Simulation summary

compound & space group & case & method & remark & result \\
\hline
bridgmanite (MgSiO3) & Pnma & -0.75% uniaxial strain along [100] & PET-MAD-S 1.6 (machine-learned potential) & - & E(ε) − E(0) 0.673 meV atom⁻¹; uniaxial stress (tension positive) -3.582 GPa \\
In$_{6}$TeSe$_{2}$S$_{3}$ & Cm & ε_[100] = -1.2%, uniaxial & r2SCAN+D3(BJ) & doubtful: it includes the strain energy of another functional's geometry & E(ε) − E(0) 0.408 meV atom⁻¹ \\
Mn3Co3Sn2 & P4mm & +0.75% uniaxial strain along [100] & SevenNet-l3i5 (machine-learned potential) & not the ground state & E(ε) − E(0) 0.199 meV atom⁻¹; uniaxial stress (tension positive) 0.513 GPa \\
ordered Ge$_{0.125}$Si$_{0.875}$ & Pm & +3% shear, axes [010] and [100] & Tersoff (force field) & - & E(ε) − E(0) 2.668 meV atom⁻¹; tangential stress 1.399 GPa \\
Ba$_{2}$PtAuAs$_{2}$ & P$\bar{6}$m2 & +1.5% biaxial (11$\bar{2}$0) strain at constant perpendicular cell length & PET-MAD-S 1.6 (machine-learned potential) & - & E(ε) − E(0) 4.840 meV atom⁻¹; average in-plane normal stress (+ tensile, − compressive) 1.837 GPa \\
RbAuSe & Cmcm & +2.4% biaxial (100) strain at constant perpendicular cell length & PET-OMat-S (machine-learned potential) & doubtful: it relaxed to a cell whose proportions differ from the given one's by over 8% & E(ε) − E(0) 3.045 meV atom⁻¹; average in-plane normal stress (+ tensile, − compressive) 0.497 GPa \\
ordered Mo$_{0.5}$W$_{0.5}$S$_{2}$ & P$\bar{6}$m2 & +2% biaxial (0001) strain at constant perpendicular cell length & PBE+D3(BJ) & - & E(ε) − E(0) 11.89 meV atom⁻¹; average in-plane normal stress (+ tensile, − compressive) 5.487 GPa \\
MgZn$_{6}$O$_{7}$ & C2/m & +2.4% uniaxial deformation along [010], cell otherwise fixed & MACE-MPA-0+D3(BJ) (machine-learned potential) & - & E(ε) − E(0) 5.080 meV atom⁻¹; uniaxial stress (tension positive) 6.655 GPa \\